First-principles data

r2SCAN+rVV10 gives PbSeSnTe in R3m an elastic shear modulus of 26 GPa and an elastic modulus of 66 GPa.
r²SCAN gives FePt4 in I4/m an elastic shear modulus of 76 GPa and an elastic modulus of 208 GPa.
r²SCAN gives Mg3Se2Te in Cc an elastic shear modulus of 16 GPa and an elastic modulus of 43 GPa.
r²SCAN gives Li5AlO4 in Pmmn an elastic shear modulus of 56 GPa and an elastic modulus of 139 GPa.
r²SCAN gives yttrium monoxide in R-3m an elastic shear modulus of 52 GPa and an elastic modulus of 136 GPa.
r²SCAN predicts that Al4Au3Sr in P4/mmm has an elastic shear modulus of 37 GPa and an elastic modulus of 97 GPa.
r²SCAN predicts that ordered Mg0.2Zn0.8S in I-4 has an elastic shear modulus of 32 GPa and an elastic modulus of 83 GPa.
r²SCAN gives C2Sc2Zr in P-3m1 an elastic shear modulus of 67.3 GPa and an elastic modulus of 167 GPa.
r2SCAN+rVV10 gives Si2SnTe6 in C2/c an elastic shear modulus of 12 GPa and an elastic modulus of 30 GPa.
r²SCAN predicts that Cd6InSr2 in Cmcm has an elastic shear modulus of 17 GPa and an elastic modulus of 46 GPa.
r²SCAN gives VWNi6 in P4/mmm an elastic shear modulus of 112 GPa and an elastic modulus of 291 GPa.
r²SCAN gives CaIn4Rh in Pmma an elastic shear modulus of 38 GPa and an elastic modulus of 97 GPa.
r²SCAN predicts that Cu4Er3Ge4 in Immm has an elastic shear modulus of 77 GPa and an elastic modulus of 187 GPa.
r²SCAN predicts that GeLa2Pt in P21/m has an elastic shear modulus of 27 GPa and an elastic modulus of 72 GPa.
r2SCAN+rVV10 predicts that Zn3In2Te6 in R3 has an elastic shear modulus of 19 GPa and an elastic modulus of 50 GPa.
r2SCAN+rVV10 predicts that SbSe2 in C2/m has an elastic shear modulus of 14 GPa and an elastic modulus of 35 GPa.
r²SCAN predicts that Ca4MgAl2Si3O14 in P1 has an elastic shear modulus of 46 GPa and an elastic modulus of 121 GPa.
r²SCAN gives Mg3Ni2Ge in Fd-3m an elastic shear modulus of 61 GPa and an elastic modulus of 150 GPa.
r²SCAN predicts that SV3 in I-42m has an elastic shear modulus of 104 GPa and an elastic modulus of 268 GPa.
r²SCAN predicts that Ba5I3Te3 in C2/m has an elastic shear modulus of 11 GPa and an elastic modulus of 28 GPa.
r²SCAN predicts that BiZr3 in I-4 has an elastic shear modulus of 44 GPa and an elastic modulus of 115 GPa.
r²SCAN predicts that LiTh2S3 in P-3m1 has an elastic shear modulus of 28 GPa and an elastic modulus of 73 GPa.
r²SCAN predicts that Mn3Na2O7 in P-1 has an elastic shear modulus of 32 GPa and an elastic modulus of 84 GPa.
r²SCAN gives Ge3Mg2O8 in P63mc an elastic shear modulus of 79 GPa and an elastic modulus of 205 GPa.
r²SCAN gives AgIn5Te8 in P-42m an elastic shear modulus of 14 GPa and an elastic modulus of 35 GPa.
r²SCAN gives CrGe3Ti4 in I4/mcm an elastic shear modulus of 85 GPa and an elastic modulus of 211 GPa.
r2SCAN+rVV10 gives CdGe2O5 in P-1 an elastic shear modulus of 68 GPa and an elastic modulus of 177 GPa.
r2SCAN+rVV10 predicts that ordered Mg0.75Cd0.25Te in P-4m2 has an elastic shear modulus of 13 GPa and an elastic modulus of 36 GPa.
r²SCAN gives CaNb2Ru3 in P4/mmm an elastic shear modulus of 75 GPa and an elastic modulus of 191 GPa.
r2SCAN+rVV10 gives F3In2 in C2/m an elastic shear modulus of 19 GPa and an elastic modulus of 48 GPa.
r²SCAN predicts that Zr3Ag4 in I4/mmm has an elastic shear modulus of 48 GPa and an elastic modulus of 127 GPa.
r2SCAN+U predicts that Mg3MnNi3O8 in R-3m has an elastic shear modulus of 104 GPa and an elastic modulus of 259 GPa.